First-principles data

A neutral Cu vacancy in BaMgCuAs2 (space group I-4m2) (25-atom cell, from the pure elements) was studied in r2SCAN, where its E_f equals 1.1 eV.
Within PBEsol, a monoclinic PtSn2(010) slab (space group P21/c, no. 14) (13.1 Å film) is found to have a surface formation energy of 0.9 J/m^2.
A neutral Pb-on-Zn antisite (PbZn) in hexagonal La5ZnPb3 (space group P63/mcm, no. 193) (36-atom cell) was studied in SG4, where its mean density of states in a window of roughly ±0.4 eV centred on EF equals 1.094 states/eV per atom.
Within PBEsol, hexagonal Y3FeAl3Sn2 (space group P-62m, no. 189) is found to have a mean density of states in a window of roughly ±0.4 eV centred on EF of 0.530 states/eV per atom.